Calculated properties

1. intermediate in the gas-phase ligand metathesis WH3Cl2 + AlH3 → WH4Cl + AlH2Cl, doublet, with both the old and the new bonds: ωB97X-D3(BJ) total spin population on the atoms of the first reactant 0.92